- TiSi2O6 (C2), -2.4% biaxial strain in the (001) plane: SCAN computed smallest direct gap 4.902 eV
- rhombohedral ordered Cs0.5Na0.5Cl (R-3m, #166), ε_biax = +1.5% in the (0001) plane: DFT (PBE) lowest optical phonon at the zone centre (negative if imaginary) 65.84 cm⁻¹, mean electronic relative permittivity 2.488
- tetragonal SrEuCuO4 (I4mm, #107): DFT-LDA volume 11.9 Å³ per atom
- trigonal ordered InSe0.75S0.25 (P3m1, #156): PET-MAD-S 1.6+D3(BJ) (machine-learned potential) energy of formation -0.69 eV per atom
- WAsBr, sheet, +0.5% biaxial strain in its plane: PET-OMAD-S (machine-learned potential) lowest optical phonon at the zone centre (negative if imaginary) 135.6 cm⁻¹
- tetragonal ordered BaZr0.5Hf0.5O3 (P4/mmm, #123): DFT (PBE) density 7.091 g/cm³, mean distance to the nearest neighbour 2.280 Å, lattice constant a 4.217 Å, lattice constant c 8.434 Å, mean distance from the Ba site to its 12 nearest neighbours 2.982 Å
- orthorhombic Tl2InI3 (Cmmm, #65): PET-MAD-S 1.6 (machine-learned potential) volume 38.3 Å³ per atom
- beta-Ga2Se3 (Cc), -0.5% biaxial strain in the (100) plane: DFT (PBE) energy relative to the unstrained cell 0.453 meV/atom, mean in-plane stress, positive in tension -0.369 GPa
- HfZrAs3Se (P4mm): DFT-LDA lowest optical phonon at the zone centre (negative if imaginary) 94.84 cm⁻¹
- orthorhombic Mn2FeNi9 (Cmmm, #65): DFT (PBEsol) volume 10.7 Å³ per atom
- trigonal ordered ZnS0.5Te0.5 (P3m1, #156), ε_biax = -1.5% in the (11-20) plane: PBE+D3(BJ) volume 23.2 Å³ per atom
- tetragonal Y2Lu5GaN8 (P4/mmm, #123): DFT (PBEsol) computed band gap 0.00 eV